First-principles data

| formula | symmetry | case | experimental value | theory | remark | surface energy [J m⁻²] |
|---|---|---|---|---|---|---|
| (100) orthorhombic nickel germanide surface | Pnma | 8.0 Å thick layer | - | DFT (PBE) | - | 1.83 |
| LaNbO4 | I41/a | (001) surface, 8.6 Å film | - | DFT (PBEsol) | - | 0.73 |
| AlCo | P-6m2 | (11-20) surface, 8.1 Å film | - | CHGNet 0.3.0 (machine-learned potential) | - | 1.57 |
| (111) cubic lithia surface | Fm-3m | 7.9 Å thick layer | - | DFT (PBEsol) | doubtful: it includes the strain energy of another functional's geometry | 0.60 |
| (010) orthorhombic ordered Hf$_{0.5}$Ti$_{0.5}$Ge surface | Amm2 | 7.7 Å thick layer | - | DFT (PBE) | - | 1.58 |
| (11-20) rhombohedral CuAl surface | R-3m | 5.5 Å thick layer | - | EAM (force field) | - | 1.43 |
| (100) orthorhombic YAlSi surface | Cmcm | 8.0 Å thick layer | - | AM05 | doubtful: it includes the strain energy of another functional's geometry | 1.47 |
| (11-20) trigonal LiCuClBr surface | P3m1 | 9.7 Å thick layer | - | DFT (PBE) | doubtful: it includes the strain energy of another functional's geometry | 0.05 |
| (100) orthorhombic PtNiSi$_{2}$ surface | Pmn2$_{1}$ | 7.0 Å thick layer | - | RPBE | doubtful: it includes the strain energy of another functional's geometry | 1.41 |
| (10-11) rhombohedral magnesium metal surface | R-3m | 11.0 Å thick layer | Mg (P63/mmc): mean surface energy = 0.79 J/m² | LDA (VWN) | doubtful: it includes the strain energy of another functional's geometry | 0.68 |
| (11-20) rhombohedral ordered Mg$_{0.75}$Zn$_{0.25}$Se surface | R-3m | 5.7 Å thick layer | - | PET-MAD-S 1.6 (machine-learned potential) | - | 0.90 |
| (11-20) hexagonal ZrWC$_{2}$ surface | P-6m2 | 9.3 Å thick layer | - | MACE-MPA-0 (machine-learned potential) | - | 2.87 |
| (100) orthorhombic MoCoSi surface | Pnma | 9.1 Å thick layer | - | MACE-MPA-0 (machine-learned potential) | - | 3.21 |
| (001) K2NiF4-type barium orthoplumbate surface | - | 19.9 Å thick layer | - | DFT (PBEsol) | - | 0.59 |
| (001) monoclinic AgCu surface | C2/m | 4.3 Å thick layer | - | vdW-DF-C09 | doubtful: it includes the strain energy of another functional's geometry | 1.65 |
| PtPdSi2 | Pmn21 | (010) surface, 5.5 Å film | - | PET-OMAD-S (machine-learned potential) | - | 1.65 |
| (11-20) trigonal LiSbTe$_{2}$ surface | P-3m1 | 6.4 Å thick layer | - | DFT (PBE) | - | 0.46 |
| O'3-NaNiO2 | C2/m | (100) surface, 5.0 Å film | - | PET-OMat-S (machine-learned potential) | - | 1.06 |
| (0001) rhombohedral ferric sulfide surface | R-3c | 7.0 Å thick layer | - | DFT (PBE) | doubtful | 0.63 |
| AgAl | P-6m2 | (11-20) surface, 8.9 Å film | - | DFT (PBEsol) | doubtful: it includes the strain energy of another functional's geometry | 1.06 |
| (100) monoclinic RuNiGe$_{2}$ surface | P2$_{1}$ | 9.4 Å thick layer | - | DFT (PBEsol) | - | 1.71 |
| (100) tetragonal ordered Ga$_{0.8}$Al$_{0.2}$As surface | I-4 | 18.0 Å thick layer | - | PBE+D4 | doubtful: it includes the strain energy of another functional's geometry | 1.15 |
| (001) monoclinic Hf$_{2}$N$_{2}$O surface | C2/c | 9.6 Å thick layer | - | DFT (PBEsol) | - | 2.29 |
| (110) B1 barium sulphide surface | - | 20.2 Å thick layer | - | PBE+D3(BJ) | doubtful: it includes the strain energy of another functional's geometry | 0.84 |
| (11-20) rhombohedral ordered SnSe$_{0.5}$Te$_{0.5}$ surface | R-3m | 6.5 Å thick layer | - | DFT (PBE) | doubtful: it includes the strain energy of another functional's geometry | 0.39 |
| HfZrS4 | I-4m2 | (100) surface, 7.6 Å film | - | SCAN | doubtful: it includes the strain energy of another functional's geometry | 0.45 |
| (10-10) hexagonal LiCaP surface | P-62m | 18.0 Å thick layer | - | DFT (r2SCAN) | doubtful: it includes the strain energy of another functional's geometry | 1.11 |
| (100) orthorhombic NbMo surface | Cmmm | 9.7 Å thick layer | - | DFT (PBEsol) | doubtful: it includes the strain energy of another functional's geometry | 3.39 |
| CrNbO4 | I-4m2 | (100) surface, 7.7 Å film | - | AM05 | doubtful: it includes the strain energy of another functional's geometry | 0.75 |
| TiSiO4 | Cmmm | (010) surface, 12.7 Å film | - | MACE-MPA-0+D3(BJ) (machine-learned potential) | - | 1.11 |
| (100) tetragonal Zr$_{4}$CAs$_{4}$ surface | I4/mmm | 9.3 Å thick layer | - | DFT (PBE) | doubtful: it includes the strain energy of another functional's geometry | 0.51 |
| (010) monoclinic ordered AlAs$_{0.25}$Sb$_{0.75}$ surface | Cm | 10.7 Å thick layer | - | SevenNet-0 (machine-learned potential) | - | 0.46 |